DFT results

We ran Boltzmann equation in PBEsol on CaHfO3 in Cmcm (temperature: 300) and found that its average lattice thermal conductivity at 300 K from the Boltzmann transport equation (PBEsol) is 7.56 W/m·K.